Calculated properties

Ca4Zr3TaN8 in R-3m, As substituting for N (next to 3 Ca and 3 Zr), 1 in 16 by OFR2 (remark: doubtful: it includes the strain energy of another functional's geometry) => substitutional energy 4.02 eV